Calculated properties

Compound  Space group  Theory  Result
Rb<sub>4</sub>H<sub>2</sub>IBr  P2/m, #10  r²SCAN+rVV10  mean net atomic charge of Rb from Bader analysis 0.80 e; mean net atomic charge of H from Bader analysis -0.78 e; mean net atomic charge of I from Bader analysis -0.80 e; mean net atomic charge of Br from Bader analysis -0.84 e
Ni<sub>2</sub>Rh<sub>2</sub>Ir<sub>5</sub> intermetallic  C2/m, #12  r2SCAN  mean net atomic charge of Ni from Bader analysis 0.29 e; mean net atomic charge of Rh from Bader analysis 0.01 e; mean net atomic charge of Ir from Bader analysis -0.12 e
La6RuGa2  P-62m  r2SCAN  mean net atomic charge of La from Bader analysis 0.93 e; mean net atomic charge of Ru from Bader analysis -2.08 e; mean net atomic charge of Ga from Bader analysis -1.76 e
calcium rhodium silver carbide Ca<sub>2</sub>RhAgC  P4/mmm, #123  r2SCAN  mean net atomic charge of Ca from Bader analysis 1.40 e; mean net atomic charge of Rh from Bader analysis -0.54 e; mean net atomic charge of Ag from Bader analysis -0.98 e; mean net atomic charge of C from Bader analysis -1.30 e
BaAgBiCl6  P-31c  r²SCAN+rVV10  mean net atomic charge of Ag from Bader analysis 0.67 e; mean net atomic charge of Ba from Bader analysis 1.62 e; mean net atomic charge of Bi from Bader analysis 1.72 e; mean net atomic charge of Cl from Bader analysis -0.67 e
Ta<sub>6</sub>NbRu<sub>3</sub> intermetallic  P2<sub>1</sub>/m, #11  r2SCAN  mean net atomic charge of Ta from Bader analysis 0.60 e; mean net atomic charge of Nb from Bader analysis 0.20 e; mean net atomic charge of Ru from Bader analysis -1.26 e
lutetium cobalt germanide LuCoGe<sub>2</sub>  Cmcm, #63  r2SCAN  mean net atomic charge of Lu from Bader analysis 1.69 e; mean net atomic charge of Co from Bader analysis -0.63 e; mean net atomic charge of Ge from Bader analysis -0.53 e
yttrium tin selenide YSn<sub>2</sub>Se<sub>4</sub>  Cmcm, #63  r²SCAN+rVV10  mean net atomic charge of Y from Bader analysis 1.94 e; mean net atomic charge of Sn from Bader analysis 1.06 e; mean net atomic charge of Se from Bader analysis -1.02 e
barium calcium ruthenium germanide BaCaRu<sub>2</sub>Ge<sub>2</sub>  P4mm, #99  r2SCAN  mean net atomic charge of Ba from Bader analysis 1.13 e; mean net atomic charge of Ca from Bader analysis 1.31 e; mean net atomic charge of Ru from Bader analysis -0.64 e; mean net atomic charge of Ge from Bader analysis -0.58 e
BiMoO<sub>4</sub>Cl  C2/m, #12  r2SCAN  mean net atomic charge of Bi from Bader analysis 2.07 e; mean net atomic charge of Mo from Bader analysis 2.76 e; mean net atomic charge of O from Bader analysis -1.05 e; mean net atomic charge of Cl from Bader analysis -0.62 e
Y<sub>2</sub>SeBr<sub>2</sub>  R-3m, #166  r²SCAN+rVV10  mean net atomic charge of Y from Bader analysis 1.70 e; mean net atomic charge of Se from Bader analysis -1.83 e; mean net atomic charge of Br from Bader analysis -0.79 e
Li4ZnReO6  C2  r2SCAN  mean net atomic charge of Li from Bader analysis 0.90 e; mean net atomic charge of Zn from Bader analysis 1.34 e; mean net atomic charge of Re from Bader analysis 2.81 e; mean net atomic charge of O from Bader analysis -1.30 e
ZrVAl intermetallic  Imma, #74  r2SCAN  mean net atomic charge of Zr from Bader analysis 1.06 e; mean net atomic charge of V from Bader analysis -0.21 e; mean net atomic charge of Al from Bader analysis -0.84 e
francium rhenium bromide FrReBr<sub>6</sub>  C2/c, #15  r²SCAN+rVV10  mean net atomic charge of Fr from Bader analysis 0.86 e; mean net atomic charge of Re from Bader analysis 1.57 e; mean net atomic charge of Br from Bader analysis -0.41 e
Tl<sub>2</sub>PuTe<sub>2</sub>O<sub>8</sub>  P-1, #2  r²SCAN+rVV10  mean net atomic charge of Tl from Bader analysis 0.79 e; mean net atomic charge of Pu from Bader analysis 2.74 e; mean net atomic charge of Te from Bader analysis 2.33 e; mean net atomic charge of O from Bader analysis -1.12 e
bismuth tin telluride Bi<sub>2</sub>Sn<sub>2</sub>Te<sub>5</sub>  P-3m1, #164  r²SCAN+rVV10  mean net atomic charge of Bi from Bader analysis 0.71 e; mean net atomic charge of Sn from Bader analysis 0.61 e; mean net atomic charge of Te from Bader analysis -0.53 e